At the HSE06 level, Ca on Al's site next to Zn on Al's site in alpha-Al2O3 [R-3c] shows a binding energy (positive if they attract) (Ca_Al(0) + Zn_Al(0) → Ca_Al–Zn_Al(0)) of 0.77 eV, a binding energy (positive if they attract) (Ca_Al(-1) + Zn_Al(0) → Ca_Al–Zn_Al(-1)) of 0.45 eV and a binding energy (positive if they attract) (Ca_Al(-1) + Zn_Al(-1) → Ca_Al–Zn_Al(-2)) of -0.44 eV.

At the HSE06 level, a defect pair of Al at the Si position and Hf at the Si position in β-silicon nitride shows a binding energy (positive if they attract) (Al_Si(0) + Hf_Si(0) → Al_Si–Hf_Si(0)) of 0.08 eV and a binding energy (positive if they attract) (Al_Si(-1) + Hf_Si(0) → Al_Si–Hf_Si(-1)) of -0.03 eV.